Simulation summary

r²SCAN+rVV10 gives the etch step (*Si)2(*SiF)Si• + CHF3(g) → (*Si)2(*SiF)SiF + CHF2(g) (the dangling bond taking F from CHF3) on Si(100)-(2×1) surface with every surface dimer terminated by one F per atom (1.18 nm² slab cell) (remark: its electronic state is in doubt) a r(Si-F) at the TS, bond formed of 1.81 Å, a r(F-C) at the TS, bond broken of 1.75 Å and a lower bound on the imaginary-mode wavenumber of the transition state of 628 cm⁻¹. r²SCAN-D4/SMD//B3LYP-D4 gives the H₃PO₄-assisted SiH(OH)₂-NHSiH₃ + H2O reaction (aqueous Si–N cleavage, silicon nitride cluster model) (3 additional explicit water molecules, 1 M etchant, associative mechanism) (remark: this method missed its lab check; the change with temperature is unreliable; ωB97M-V's Si-N barriers are far below those from measured etch rates) a log10 of the Eyring rate constant per bond (s⁻¹) at 80 °C and 1 M etchant of 5.2 and a log10 of the Eyring rate constant per bond (s⁻¹) at 160 °C and 1 M etchant of 4.6. scalar-relativistic r²SCAN predicts that a free pair of neutral arsenic and iodine atoms (lowest-energy electronic solution found, classical scattering integral over the repulsive part of the pair potential, energy as ECM) (remark: not checked against measurements) has a cross section for momentum transfer at an energy of 100 eV of 5.04 Å², a cross section for momentum transfer at an energy of 300 eV of 3.12 Å², a cross section for momentum transfer at an energy of 1000 eV of 1.73 Å² and a cross section for momentum transfer at an energy of 3000 eV of 0.903 Å². ωB97M-V/SMD//B3LYP-D4 with no outer waters predicts that the aqueous half-reaction [Co(OH)4(H2O)2]⁻ + H⁺ + e⁻ ⇌ [Co(OH)3(H2O)]⁻ + 2 H2O (remark: this method missed its lab check; the method's mean absolute error on like measurements is 0.49 V) has a standard reduction potential vs. SHE of 1.71 V. ωB97M-V//ωB97X-D3(BJ) predicts that gaseous CH3OCF2CFCF3 (remark: not checked against measurements) has an adiabatic ionisation potential (AIP) for forming the rearranged cation of 7.54 eV. r²SCAN+rVV10 predicts that a polar o-phase (Pca21) ZrO₂ (110) film with 8 layers of metal ions and vacuum on both sides (P ∥ c, 3 × (O → NH) per face, 37 Å² cell) (remark: not checked against measurements; sensitive to the arrangement of H) has an average nearest-neighbour bond length in cation plane 1 starting from the higher-vacuum-level face of 2.108 Å, an average nearest-neighbour bond length in cation plane 2 starting from the higher-vacuum-level face of 2.135 Å, an average nearest-neighbour bond length in cation plane 3 starting from the higher-vacuum-level face of 2.159 Å, an average nearest-neighbour bond length in cation plane 4 starting from the higher-vacuum-level face of 2.139 Å, an average nearest-neighbour bond length in cation plane 5 starting from the higher-vacuum-level face of 2.138 Å and an average nearest-neighbour bond length in cation plane 6 starting from the higher-vacuum-level face of 2.161 Å. PBEsol on r²SCAN geometries predicts that an extra Sn atom in amorphous AlN (charge +2, Fermi level at mid-gap, mean over cells' lowest sites) (remark: not checked against measurements; a learned potential made the glass; the glass settled further in some cells) has an insertion energy relative to bulk Sn of 2.37 eV and an insertion energy relative to an isolated Sn atom of -1.19 eV. ωB97M-V/SMD//B3LYP-D4 gives the first transition state in the aqueous oxidation of the Si-H bond of Si(SiH3)3-H (a cluster model of silicon) by H2O2 with F⁻ (3 further explicit waters, etchant at 1 mol/L, its parts already together, multistep oxidation; at this point: Si-F forms) a Si(central)–H(leaving) Wiberg index of 0.91, a charge of the central Si in Knizia's intrinsic atomic orbital scheme of 0.22 e, an IAO charge on the leaving H of -0.14 e and a bond order (Wiberg) of the nascent Si–F bond of 0.15.